DFT results

Within rev-vdW-DF2, the band of the bend of CH bonded to two C and Ru (the 6th highest in wavenumber of 6 such; 3 modes per cell) at the reacting site after the step Ru(EtCp)2 → C14H17Ru* + H* (Ru(EtCp)2 dissociates at a C-H bond of an ethyl's CH3) on Ir(111) with a (2×2) O adlayer at quarter-monolayer coverage in fcc hollows (slab model with a cell area of 1.0 nm²) (remark: not checked against measurements; the product may have lower forms) is found to have an IR band intensity per simulation cell (electric field along the surface normal) of 1.5 km/mol.
Within r2SCAN+rVV10, wurtzite GaN with Ca on 16.7% of the cation sites and Si on 16.7% of the cation sites ((0001) film at -2% biaxial strain, one quasi-random Ga32Ca8Si8N48 cell, lowest unconstrained path found for polarization reversal in 48 formula units) (remark: not checked against measurements) is found to have a ferroelectric switching barrier of 85.8 meV per formula unit.
An O atom (bonded to C and Si; one of 3 alike) of intact adsorbed (3-aminopropyl)triethoxysilane on bare Cu(111) (coverage 0.67 per nm²) was studied in r2SCAN ΔSCF on r2SCAN+rVV10 geometries (remark: its lab check passed, but had no case like this; the hole is probably overscreened in this small cell), where its O 1s core-level binding energy (CLBE, Fermi-level reference, aligned to one measured peak) equals 532.26 eV.
Within HISS, interstitial O near the interface of amorphous Al2O3 on amorphous InGaZn4O7 (0.1 Å into the amorphous Al2O3 from interface 1, bonded to 2 O at charge +2, bonded to 2 Al + 3 Zn at charge -2) (remark: one site in one model; the defect moves or rebonds away from this site; not converged with the cell's size; its depth differs with its charge; the same calculation in HSE06 missed its lab check) is found to have an effective correlation energy U (negative for negative-U behavior), charge state 0 of 1.15 eV.
Within r2SCAN+rVV10, the reaction Ge-O + HCl → Ge-Cl + H-O of one molecule with one Ge-O bond in GeO2 in the amorphous state (site selected for a low-lying product state, Ge–O distance 1.74 Å, first shell of 4 O for the attacked Ge and 2 Ge for the leaving O, Ge–O–Ge = 136°) (remark: barely checked against measurements; a learned potential made the glass; probably about 0.2 eV too low, to judge by coupled cluster on molecules; the attacked bond doesn't fully break) is found to have a saddle-point energy (isolated molecule + pristine glass taken as zero) of 0.20 eV and an activation energy relative to the molecule's lowest-energy state next to the bond of 0.68 eV.
The reaction N2H4(g) + H* → N2H3* + H2(g) (exchange with a surface group; the molecule's H atom bonds to the surface group's H atom, and the rest of the molecule stays on the surface) at a surface Ga atom on H-covered GaN(0001) surface (3/4 ML H, 1.05 nm² supercell) was studied in r2SCAN+rVV10 (remark: not checked against measurements), where its energy barrier measured from an intermediate equals 1.79 eV, its transition-state energy relative to the separated reactants equals -0.57 eV and its reverse barrier from an intermediate equals 1.21 eV.
Within LAK on r2SCAN geometries, the F-43m ZnTe host with iodine incorporated at 3.12% of the tellurium lattice positions (5.6×10²⁰ cm⁻³) (periodic impurity array (q = 0), undoped r2SCAN+rVV10 latt. params., w/o SOC) (remark: not checked against measurements; the sampled k-points may miss some valleys) is found to have a penetration of the Fermi level into the conduction band of 0.496 eV.
atomic Cl on the Al-terminated γ-TiAl(110) surface (indices of the four-atom cell, 1.5 Cl atoms/nm², most stable site) was studied in r2SCAN+rVV10 on rescaled rev-vdW-DF2 geometries (remark: the same calculation in rev-vdW-DF2 missed its lab check on pure metals; the slab may have a lower magnetic state), where its E_ads(Cl) with μ_Cl = E(HCl, g) − ½ E(H2, g), negative if exothermic equals -1.38 eV.